Calculated properties

Compound & Space group & Case & Theory & Result \\
\hline
Li₃PS₄ & I-42m & - & DFT (r2SCAN) & ρ 1.926 g/cm^3; average nearest-neighbor distance 2.195 Å; c 10.08 Å; average Li-site bond length (4 nearest neighbors) 2.443 Å \\
Pd₅Cu & P-62m & - & DFT (PBEsol) & ρ 11.65 g/cm^3; average nearest-neighbor distance 2.689 Å; unit-cell edge length a 4.683 Å; c 4.471 Å; average Cu-site bond length (12 nearest neighbors) 2.710 Å \\
Rb4In4As3P & P1 & - & hybrid DFT (HSE06) & ρ 4.445 g/cm^3; average nearest-neighbor distance 2.925 Å; unit-cell edge length a 6.065 Å; cell parameter along the b axis 8.653 Å; c 9.212 Å; average Rb-site bond length (4 nearest neighbors) 3.461 Å \\
ZnSn₂Se₃ & I4/mmm & - & DFT (r2SCAN) & ρ 5.840 g/cm^3; average nearest-neighbor distance 2.601 Å; unit-cell edge length a 4.201 Å; c 17.39 Å; average Zn-site bond length (6 nearest neighbors) 2.804 Å \\
BeZnSnGeP4 & Aem2 & - & hybrid DFT (HSE06) & ρ 4.044 g/cm^3; average nearest-neighbor distance 2.296 Å; unit-cell edge length a 7.657 Å; cell parameter along the b axis 7.656 Å; c 10.92 Å \\
MnCoPt₂Ni₂ & P2 & - & DFT (PBEsol) & ρ 13.99 g/cm^3; average nearest-neighbor distance 2.541 Å; unit-cell edge length a 4.406 Å; cell parameter along the b axis 2.643 Å; c 6.340 Å; conventional unit cell angle β 92.25 ° \\
LaY₃Si₄ & Cm & Cm order with 39% unlike pairs & DFT (r2SCAN) & ρ 4.710 g/cm^3; average nearest-neighbor distance 2.734 Å; unit-cell edge length a 8.765 Å; cell parameter along the b axis 12.85 Å; c 6.841 Å; conventional unit cell angle β 108.5 ° \\
ordered InSn₀.₅Ge₀.₅Te₂ & P-1 & P-1 order & DFT (PBEsol) & ρ 6.720 g/cm^3; average nearest-neighbor distance 3.019 Å; unit-cell edge length a 8.640 Å; cell parameter along the b axis 8.671 Å; c 11.45 Å \\
SnSi2 & I4/mmm & - & DFT (PBEsol) & ρ 5.138 g/cm^3; average nearest-neighbor distance 2.670 Å; unit-cell edge length a 3.334 Å; c 10.17 Å; shortest distance between tin and a neighbouring atom 2.980 Å \\
C₅H₅NTe₃ & P-1 & - & r2SCAN+D3(BJ) & ρ 3.691 g/cm^3; average nearest-neighbor distance 1.398 Å; unit-cell edge length a 4.431 Å; cell parameter along the b axis 7.211 Å; c 13.60 Å; mean first-shell distance ⟨R⟩ for the Te site 1.971 Å \\
Y₂InGa₂As₅ & I4mm & - & DFT (r2SCAN) & ρ 5.985 g/cm^3; average nearest-neighbor distance 2.679 Å; unit-cell edge length a 4.015 Å; c 27.77 Å; mean first-shell distance ⟨R⟩ for the As site 2.800 Å \\
Ta₂NbS₆ & P-31m & - & rev-vdW-DF2 & ρ 6.258 g/cm^3; average nearest-neighbor distance 2.473 Å; unit-cell edge length a 5.804 Å; c 5.886 Å; average Nb-site bond length (6 nearest neighbors) 2.485 Å \\